Calculated properties

* amorphous indium-gallium oxide (2:1 In:Ga), O atom (bonded to 4 In; 3.97 Å from the defect) at interstitial H (charge +1; as a hydroxyl; nearest metals In at 2.5 Å, In at 2.7 Å, In at 2.7 Å, In at 2.8 Å and In at 2.9 Å): HSE06 on r²SCAN geometries (remark: such values missed their lab check; a learned potential made the glass) quadrupole coupling C_Q of ¹⁷O 2.86 MHz
* amorphous indium-zinc oxide (2:1 In:Zn), O atom (bonded to 3 In and 1 Zn; 3.65 Å from the defect) at an O vacancy holding two H (charge +2; as one H on metal and a hydroxyl; the missing O was bonded to 1 In and 2 Zn; nearest metals Zn at 1.7 Å, In at 2.1 Å, Zn at 2.5 Å, In at 3.4 Å and In at 3.5 Å): LAK on r²SCAN geometries (remark: such values missed their lab check; a learned potential made the glass) quadrupole coupling C_Q of ¹⁷O 0.96 MHz
* amorphous In-Ga oxide (In:Ga = 1:2), O atom (bonded to 3 Ga at 1.85 to 1.96 Å) (the higher in coupling of 2 such), defect-free, quenched sample 4: HSE06 on r²SCAN geometries (remark: such values missed their lab check; a learned potential made the glass) quadrupole coupling C_Q of ¹⁷O 5.88 MHz
* amorphous 2:3:1 indium-gallium-zinc oxide, O atom (neighbours Ga at 1.91 Å (which has 4 O), In at 2.10 Å (5 O), In at 2.17 Å (6 O), Zn at 2.19 Å (5 O); 2.64 Å from the defect) at an O vacancy holding one H (charge -1; as H on metal; the missing O was bonded to 1 In, 2 Ga and 1 Zn; nearest metals Ga at 1.6 Å, Ga at 1.8 Å, Zn at 2.5 Å, In at 2.8 Å and Ga at 3.3 Å): HSE06 on r²SCAN geometries (remark: such values missed their lab check; a learned potential made the glass; metals trap two of the electrons, and in HSE06 such forms are almost never as stable as charge +1) quadrupole coupling C_Q of ¹⁷O 3.26 MHz, field-gradient asymmetry η 0.41
* amorphous In-Ga oxide (In:Ga = 1:5), O atom (bonded to 3 Ga at 1.84 to 2.02 Å), defect-free, quenched sample 3: DFT-r2SCAN (remark: such values missed their lab check; a learned potential made the glass) quadrupole coupling C_Q of ¹⁷O 3.91 MHz, field-gradient asymmetry η 0.70
* amorphous indium-zinc oxide (1:2 In:Zn), O atom (bonded to 1 In and 3 Zn; 3.85 Å from the defect) at an O vacancy holding one H (charge -1; as H on metal; the missing O was bonded to 2 In and 2 Zn; nearest metals In at 1.9 Å, Zn at 2.1 Å, Zn at 2.1 Å, In at 2.2 Å and Zn at 3.5 Å): HSE06 on r²SCAN geometries (remark: such values missed their lab check; a learned potential made the glass; it may ionize in a larger cell; metals trap two of the electrons, and in HSE06 such forms are almost never as stable as charge +1) quadrupole coupling C_Q of ¹⁷O -0.94 MHz
* amorphous Ga-Zn oxide (Ga:Zn = 5:1), O atom (bonded to 2 Ga and 1 Zn; 2.30 Å from the defect) at an O vacancy with one H 4.0 Å away (charge +1; as H on metal; the missing O was bonded to 3 Ga; the metals nearest to the vacant site are Ga at 1.7 Å, Ga at 2.1 Å, Ga at 2.4 Å, Ga at 3.0 Å and Ga at 3.4 Å): HSE06 on r²SCAN geometries (remark: such values missed their lab check; a learned potential made the glass; includes a lasting rearrangement of the glass) quadrupole coupling C_Q of ¹⁷O 6.42 MHz
* amorphous 1:4:1 indium-gallium-zinc oxide, O atom (of a hydroxyl; neighbours Ga at 1.93 Å (which has 4 O), In at 2.21 Å (5 O); H at 0.974 Å; 0.97 Å from the defect) at interstitial H (charge +1; as a hydroxyl; nearest metals Ga at 2.4 Å, Ga at 2.6 Å, In at 2.6 Å, Zn at 2.8 Å and In at 3.3 Å): DFT-r2SCAN (remark: such values missed their lab check; a learned potential made the glass; includes a lasting rearrangement of the glass) quadrupole coupling C_Q of ¹⁷O 7.40 MHz, field-gradient asymmetry η 0.63
* amorphous indium-gallium oxide (1:1 In:Ga), O atom (of a hydroxyl; neighbours In at 2.09 Å (which has 6 O), In at 2.23 Å (5 O); H at 0.980 Å; 0.98 Å from the defect) at interstitial H (charge -1; as a hydroxyl; nearest metals Ga at 2.4 Å, In at 2.5 Å, In at 2.6 Å, Ga at 2.6 Å and Ga at 2.8 Å): LAK on r²SCAN geometries (remark: such values missed their lab check; a learned potential made the glass; it may ionize in a larger cell; metals trap two of the electrons, and in HSE06 such forms are almost never as stable as charge +1; includes a lasting rearrangement of the glass; the sign means little, as η is near 1) quadrupole coupling C_Q of ¹⁷O -4.83 MHz, field-gradient asymmetry η 0.90
* amorphous gallium-zinc oxide (1:1 Ga:Zn), O atom (bonded to 2 Ga and 1 Zn at 1.81 to 1.95 Å), defect-free, quenched sample 3: DFT-r2SCAN (remark: such values missed their lab check; a learned potential made the glass) quadrupole coupling C_Q of ¹⁷O 6.13 MHz, field-gradient asymmetry η 0.35
* glassy Ga2O3, O atom (bonded to 3 Ga; 3.20 Å from the defect) at an O vacancy holding one H (charge -1; as H on metal; the missing O was bonded to 3 Ga; nearest metals Ga at 1.7 Å, Ga at 1.9 Å, Ga at 2.1 Å, Ga at 3.1 Å and Ga at 3.3 Å): LAK on r²SCAN geometries (remark: such values missed their lab check; a learned potential made the glass; metals trap two of the electrons; includes a lasting rearrangement of the glass) quadrupole coupling C_Q of ¹⁷O 4.81 MHz
* amorphous indium-zinc oxide (1:5 In:Zn), O atom (bonded to 2 In and 2 Zn; 3.39 Å from the defect) at an O vacancy (charge +2; the missing O was bonded to 2 In and 2 Zn; nearest metals In at 2.4 Å, In at 2.5 Å, Zn at 2.6 Å, Zn at 2.6 Å and Zn at 3.4 Å): LAK on r²SCAN geometries (remark: such values missed their lab check; a learned potential made the glass) quadrupole coupling C_Q of ¹⁷O 3.94 MHz
* amorphous indium-zinc oxide (5:1 In:Zn), O atom (bonded to 3 In and 1 Zn; 3.18 Å from the defect) at an O vacancy holding two H (charge 0; as two H on metals; the missing O was bonded to 3 In; nearest metals In at 1.8 Å, In at 2.3 Å, In at 2.4 Å, In at 3.1 Å and In at 3.3 Å): DFT-r2SCAN (remark: such values missed their lab check; a learned potential made the glass) quadrupole coupling C_Q of ¹⁷O 2.21 MHz, field-gradient asymmetry η 0.79
* amorphous 5:1:6 indium-gallium-zinc oxide, O atom (bonded to 1 In and 3 Zn; 3.70 Å from the defect) at interstitial H (charge -1; as H on metal; nearest metals Zn at 1.7 Å, Zn at 1.8 Å, Zn at 2.9 Å, Zn at 2.9 Å and In at 3.1 Å): DFT-r2SCAN (remark: such values missed their lab check; a learned potential made the glass; usually not the lowest form at this charge) quadrupole coupling C_Q of ¹⁷O -4.80 MHz, field-gradient asymmetry η 0.52
* amorphous 4:1:1 indium-gallium-zinc oxide, O atom (bonded to 1 In and 2 Ga; 2.88 Å from the defect) at an O vacancy (charge 0; the missing O was bonded to 2 In and 1 Ga; nearest metals Ga at 1.6 Å, In at 1.8 Å, In at 2.5 Å, In at 3.3 Å and In at 3.5 Å): HSE06 on r²SCAN geometries (remark: such values missed their lab check; a learned potential made the glass) quadrupole coupling C_Q of ¹⁷O 5.10 MHz